Calculated properties

AuCuSn8 in C222 by RPBE (remark: doubtful) → density of states within about 0.2 eV of the Fermi level 0.496 states/eV per atom
LaY in P63/mmc, (10-10) surface, 9.6 Å film by DFT (PBEsol) → density of states within about 0.2 eV of the Fermi level 1.866 states/eV per atom
titanium tantalum carbide (TiTaC2) in R-3m by DFT (PBE) → density of states within about 0.2 eV of the Fermi level 0.304 states/eV per atom, mean Fermi velocity 6.633 10⁵ m/s
Ti-Mo-Re compound TiMoRe2 in Fm-3m, (110) slab, film thickness 6.6 Å by DFT (PBEsol) → density of states within about 0.2 eV of the Fermi level 1.108 states/eV per atom
tantalum lead sulfide (TaPbS2) in P63/mmc by r2SCAN+SOC (remark: doubtful) → density of states within about 0.2 eV of the Fermi level 0.406 states/eV per atom
Sc3CoC4 in Immm, (100) surface, 6.8 Å film by PW91 → density of states within about 0.2 eV of the Fermi level 0.738 states/eV per atom
HfTiCSi in Pmn21, (100) slab, film thickness 6.1 Å by DFT (r2SCAN) → density of states within about 0.2 eV of the Fermi level 0.790 states/eV per atom
TaN in P-62m, (10-10) surface, 6.0 Å film by optB88-vdW → density of states within about 0.2 eV of the Fermi level 0.505 states/eV per atom
MnP-type nickel monosilicide in Pnma, (100) slab, film thickness 7.7 Å by PBE+D2 → density of states within about 0.2 eV of the Fermi level 0.579 states/eV per atom
MoGeC2 in P3m1, (11-20) slab, film thickness 4.8 Å by DFT (PBEsol) → density of states within about 0.2 eV of the Fermi level 0.327 states/eV per atom
α-iron, (110) slab, film thickness 17.7 Å by DFT (PBE) → density of states within about 0.2 eV of the Fermi level 0.991 states/eV per atom, spin polarisation near the Fermi level 26.02 %, largest spin moment on one atom 2.610 μB
PtPdGeSi in Pmn21, (100) slab, film thickness 3.6 Å by DFT (PBE) → density of states within about 0.2 eV of the Fermi level 0.573 states/eV per atom
ruthenium nickel silicide (RuNi2Si6) in P-3m1, (10-10) slab, film thickness 6.7 Å by BLYP → density of states within about 0.2 eV of the Fermi level 0.408 states/eV per atom
CuPt-ordered InAs0.5Sb0.5 in R3m by DFT (PBE) (remark: doubtful) → density of states within about 0.2 eV of the Fermi level 0.036 states/eV per atom
ordered TiSi0.5Ge0.5 in C2/m, (010) slab, film thickness 3.6 Å by PW91 → density of states within about 0.2 eV of the Fermi level 1.362 states/eV per atom
hexagonal close-packed iridium, (11-20) slab, film thickness 4.1 Å by DFT (PBE) → density of states within about 0.2 eV of the Fermi level 1.746 states/eV per atom